Computed values

## BaZnPb [P63/mmc]
r2SCAN results
density of states at the Fermi energy: 0.13 per eV per atom

## orthorhombic YCuSnTe2Se [#63]
r2SCAN+rVV10 results
energy offset between the first and second valence bands: 0.05 eV

## Na2SrZnSb2 [Pmc21]
r2SCAN+rVV10 shifted to the HSE06 gap results
refractive index for 589 nm light polarised parallel to the a-axis: 4.43
b-axis refractive index at 589 nm: 3.89
c-axis refractive index at 589 nm: 3.99

## LaWFe11 [Imm2]
r2SCAN results
J_s: 1.71 T
spin polarisation at the Fermi level: -6 %

## Hf2CoNi9 [P4/mmm]
r2SCAN results
E_f: -0.28 eV per atom

## orthorhombic Ru3Ir5 [#65]
r2SCAN results
average interband ε₂ between 800 and 2500 nm: 49

## monoclinic Sc6P5Cl [#12]
r2SCAN results
unscreened Drude plasma energy: 3.82 eV
lowest principal unscreened plasma frequency: 3.76 eV
lowest plasmon frequency: 18.07 eV
total solar absorptance of an opaque surface: 61 %
daylight transmission at 10 nm thickness: 42 %
hyperbolic bandwidth: 0.00 eV

## monoclinic CaP2S6 [#15]
r2SCAN results
avg. Bader vol. (Ca): 14.4 Å³
avg. Bader vol. (P): 10.5 Å³
avg. Bader vol. (S): 29.9 Å³

## La2Ir4SnSb3 [P-4m2]
r2SCAN results
NN Ir–Sb separation: 2.57 Å
NN Ir–Sn separation: 2.64 Å
NN La–Sb separation: 3.40 Å

## tetragonal Li2SrRu2O7 [#139]
r2SCAN results
average electron effective mass: 0.26 m_0

## monoclinic Cs2Cd3F8 [#12]
r2SCAN shifted to the HSE06 gap results
long-wavelength refractive index: 1.47
ion-clamped dielectric constant: 2.17
refractive index at 589 nm: 1.48
birefringence in the long-wavelength limit: 0.012
birefringence at 589 nm: 0.013
Abbe number (ν_d): 69

## tetragonal Ba2AgInO4 [#123]
GW (G0W0@r2SCAN) results
theoretical band gap E_g: 3.03 eV